Calculated properties

Formula; Space group; Method; Remark; Formation energy [eV/atom]; measured
NiPdCu8In2; Immm, no. 71; DFT-PBEsol; -; -0.03; -
In4Si3GeO14; Pm, no. 6; DFT (r2SCAN); -; -2.26; -
Y3CuSnS7; P63; hybrid DFT (HSE06); -; -1.63; -
Au4CuSi; Cmmm, no. 65; DFT (r2SCAN); -; 0.06; -
Sc4SnN2S; P-6m2, no. 187; DFT (r2SCAN); -; -1.79; -
Hf2MoRu; P4/mmm, no. 123; DFT (r2SCAN); -; -0.42; -
Ca2MgNSb; P4/mmm, no. 123; DFT (r2SCAN); -; -1.12; -
RbNiSe2; I-4m2, no. 119; AM05; -; -0.48; -
HfO2; Pmn21; DFT-PBEsol; -; -3.65; HfO2 (phase not stated): formation enthalpy -1113.7 kJ/mol, or -3.8476 eV/atom
Li2AgPSe2S2; Fmm2, no. 42; DFT-PBEsol; -; -0.61; -
Si6GeCSn4; C2; DFT (LDA); doubtful: it includes the strain energy of another functional's geometry; 0.29; -
BaRh2Sb2; I4/mmm, no. 139; DFT (LDA); doubtful: it includes the strain energy of another functional's geometry; -0.66; -
MgZnHf4In6; C2/m, no. 12; DFT-PBEsol; -; -0.22; -
FrCdCl3; Pm-3m, no. 221; LAK; -; -1.88; -
Ni4BiP3Te4; P3m1, no. 156; optB88-vdW; doubtful: it includes the strain energy of another functional's geometry; -0.10; -
Sn3Se4Te2; P-3m1; hybrid DFT (HSE06); doubtful: it includes the strain energy of another functional's geometry; -0.26; -
La2Y3Ta2O12; C2/m, no. 12; WC; doubtful: it includes the strain energy of another functional's geometry; -3.45; -
LiCuSc2Se4; I-42m; DFT-PBEsol; -; -1.15; -
Cu2HgSnS2Se2; C2, no. 5; DFT (r2SCAN); -; -0.37; -
CaGeC; P4/nmm, no. 129; DFT (r2SCAN); -; 0.07; -
MgSc4C2S; P-6m2, no. 187; DFT (r2SCAN); -; -1.03; -
LiCaP; P63/mmc, no. 194; MACE-MPA-0 (machine-learned potential); -; -1.01; -
YZrZn6; P-6m2, no. 187; hybrid DFT (HSE06); doubtful: it includes the strain energy of another functional's geometry; -0.29; -
CaZnAl; F-43m, no. 216; PET-MAD-S 1.6 (machine-learned potential); -; -0.09; -
NbMoTe4; P-6m2, no. 187; hybrid DFT (HSE06); doubtful: it includes the strain energy of another functional's geometry; -0.43; -
LaHS2; P21/m; PBEsol+D3(BJ); doubtful: it includes the strain energy of another functional's geometry; -1.52; -
Ta4VCN4; P3m1, no. 156; DFT (LDA); doubtful: it includes the strain energy of another functional's geometry; -1.29; -
BaSrS2O6; R-3; r2SCAN+D4; -; -2.33; -
NaRb2TlF6; R-3, no. 148; DFT (r2SCAN); -; -2.68; -
ZrRuSi2; R-3m, no. 166; hybrid DFT (HSE06); -; -0.81; -
BeCdGe2P4; I-4; PBEsol+D3; doubtful: it includes the strain energy of another functional's geometry; -0.18; -
Ba3P2O2S6; P-3m1; r2SCAN+rVV10; -; -1.95; -